SrPd$_{4}$Si (Pmma, orthorhombic), Y atom occupying a Sr lattice site (YSr), on 1 of 4 sublattice sites
functional: r2SCAN+SOC
density of states within about 0.4 eV of the Fermi level: 0.319 states/eV per atom

Ba2S (P4/nmm), neutral S interstitial, 24-atom cell
functional: HLE17
density of states within about 0.4 eV of the Fermi level: 0.803 states/eV per atom

HfZr$_{2}$Pt$_{2}$NiAl$_{3}$ (Amm2, orthorhombic)
functional: HSE06
density of states within about 0.4 eV of the Fermi level: 0.256 states/eV per atom

A15 niobium-germanium (Pm-3n, cubic), Pt atom occupying a Ge lattice site (PtGe), on 1 of 8 sublattice sites
functional: PBEsol
density of states within about 0.4 eV of the Fermi level: 1.008 states/eV per atom

La$_{5}$Si$_{3}$O (Fmmm, orthorhombic)
functional: PBEsol
density of states within about 0.4 eV of the Fermi level: 0.832 states/eV per atom

AlB3N3As (Pm)
functional: LDA
density of states within about 0.4 eV of the Fermi level: 0.153 states/eV per atom

Sn$_{2}$SiGe$_{2}$ (P1, triclinic), neutral vacancy on the Si sublattice (VSi) (next to 3 Ge and 1 Sn), supercell of 30 atoms
functional: optB88-vdW
density of states within about 0.4 eV of the Fermi level: 0.213 states/eV per atom

Y$_{2}$Pt$_{3}$NiGe$_{4}$ (C222, orthorhombic), Gd atom occupying an Y lattice site (GdY), on 1 of 6 sublattice sites
functional: PBEsol
density of states within about 0.4 eV of the Fermi level: 0.569 states/eV per atom
spin polarisation near the Fermi level: -4.85 %
net spin moment of the cell: 7.068 μB
largest spin moment on one atom: 6.990 μB

Cu3AsS4 (I-42m)
functional: PBEsol
density of states within about 0.4 eV of the Fermi level: 0.261 states/eV per atom

ZrTiV2N4 (R3m), Ni substituting for V (site 1 of 4), 25% Ni
functional: LDA
density of states within about 0.4 eV of the Fermi level: 0.601 states/eV per atom
spin polarisation near the Fermi level: -6.51 %
net spin moment of the cell: 1.039 μB
largest spin moment on one atom: 0.832 μB

HfTiSe$_{4}$ (P2/m, monoclinic)
functional: r2SCAN+D3(BJ)
density of states within about 0.4 eV of the Fermi level: 0.186 states/eV per atom

Zr$_{3}$TaWC$_{5}$ (Cm, monoclinic)
functional: r2SCAN
density of states within about 0.4 eV of the Fermi level: 0.250 states/eV per atom

MgTi2CrIr2Al2 (P-4m2), Au substituting for Ir (14-fold site), 1 in 8
functional: r2SCAN
remark: doubtful: the cells may be in different spin or electronic states, so their differences needn't come from the stated change
density of states within about 0.4 eV of the Fermi level: 0.319 states/eV per atom
spin polarisation near the Fermi level: 16.67 %
net spin moment of the cell: 0.247 μB

Hf$_{2}$Nb$_{2}$WC$_{5}$ (R3m, rhombohedral), Ge atom occupying a C lattice site (GeC) (next to 6 Hf), on 1 of 20 sublattice sites
functional: LDA
density of states within about 0.4 eV of the Fermi level: 0.295 states/eV per atom

V14MoIr (P4/mmm), neutral V vacancy (site 1 of 5), 32-atom cell
functional: HSE06
density of states within about 0.4 eV of the Fermi level: 0.947 states/eV per atom

La$_{5}$Co$_{2}$Te (Fmmm, orthorhombic)
functional: r2SCAN
density of states within about 0.4 eV of the Fermi level: 0.927 states/eV per atom

Mn$_{2}$Ni$_{3}$Ge (R-3m, rhombohedral), Sb atom occupying a Ge lattice site (SbGe), on 1 of 4 sublattice sites
functional: PBEsol
density of states within about 0.4 eV of the Fermi level: 0.687 states/eV per atom
spin polarisation near the Fermi level: -22.83 %
net spin moment of the cell: 33 μB
largest spin moment on one atom: 3.583 μB

Hf$_{3}$NbS$_{8}$ (P-3m1, trigonal), Br atom occupying a S lattice site (BrS) (site 3 of 4), on 1 of 24 sublattice sites
functional: r2SCAN
density of states within about 0.4 eV of the Fermi level: 0.310 states/eV per atom

WIr$_{3}$ (Pm-3m, cubic), Mo atom occupying a W lattice site (MoW), on 1 of 8 sublattice sites
functional: vdW-DF3-opt2
density of states within about 0.4 eV of the Fermi level: 0.798 states/eV per atom

Mg$_{3}$Ir$_{2}$CuIn$_{3}$ (P-62m, hexagonal), Ca atom occupying a Mg lattice site (CaMg), on 1 of 9 sublattice sites
functional: r2SCAN+SOC
density of states within about 0.4 eV of the Fermi level: 0.411 states/eV per atom

Y4Ag3Ga (R-3m), neutral Y vacancy (next to 7 Ag and 1 Ga), 32-atom cell
functional: rMS-RPBEl
density of states within about 0.4 eV of the Fermi level: 0.717 states/eV per atom

NiAg$_{2}$Cu$_{5}$ (Pmmm, orthorhombic)
functional: TASK
density of states within about 0.4 eV of the Fermi level: 0.386 states/eV per atom

Ti$_{2}$TlInSn$_{2}$ (Pm, monoclinic)
functional: PBEsol
density of states within about 0.4 eV of the Fermi level: 0.610 states/eV per atom

Ti$_{4}$NbCN$_{4}$ (R-3m, rhombohedral)
functional: HSEsol
density of states within about 0.4 eV of the Fermi level: 0.294 states/eV per atom

Ti$_{5}$Sn$_{3}$ (P6$_{3}$/mcm, hexagonal), As atom occupying a Sn lattice site (AsSn), on 1 of 12 sublattice sites
functional: PBEsol
density of states within about 0.4 eV of the Fermi level: 0.899 states/eV per atom

CoPdNi$_{6}$ (Cmmm, orthorhombic), Au atom occupying a Ni lattice site (AuNi) (site 3 of 3), on 1 of 24 sublattice sites
functional: r2SCAN
density of states within about 0.4 eV of the Fermi level: 0.975 states/eV per atom
spin polarisation near the Fermi level: -70.90 %
net spin moment of the cell: 26.06 μB
largest spin moment on one atom: 2.009 μB

Sc$_{4}$RhAg$_{3}$ (P4/mmm, tetragonal)
functional: r2SCAN
density of states within about 0.4 eV of the Fermi level: 0.760 states/eV per atom

Ti$_{5}$Ge$_{3}$ (P-31m, trigonal), Ga atom occupying a Ge lattice site (GaGe), on 1 of 18 sublattice sites
functional: HSE06
density of states within about 0.4 eV of the Fermi level: 0.428 states/eV per atom

Mn5Si3-type Zr5Si3 (P63/mcm), Sn substituting for Si, 1 in 12
functional: r2SCAN+rVV10+SOC
density of states within about 0.4 eV of the Fermi level: 0.496 states/eV per atom

CdO (Fm-3m), Sc substituting for Cd, 1 in 16
functional: WC
density of states within about 0.4 eV of the Fermi level: 0.042 states/eV per atom

CaRh$_{4}$As$_{3}$ (P4/mmm, tetragonal), P atom occupying an As lattice site (PAs) (8-fold site), on 1 of 12 sublattice sites
functional: r2SCAN
density of states within about 0.4 eV of the Fermi level: 0.429 states/eV per atom

TiIrRhGa (I-4m2, tetragonal), neutral vacancy on the Ga sublattice (VGa), supercell of 32 atoms
functional: rev-vdW-DF2
density of states within about 0.4 eV of the Fermi level: 0.360 states/eV per atom